tetragonal NiPd₃Pt₂ in P4/mmm by r²SCAN => largest atomic moment 1.11 μB, magnetisation 0.37 T, size of the spin polarisation at Fermi level 55 %, lead of parallel spins over the best other order 17 meV per magnetic atom
BeSe in P63mc by HSE06 => calculated band gap 3.9 eV [measured: BeSe (F-43m): band gap 4.2 eV]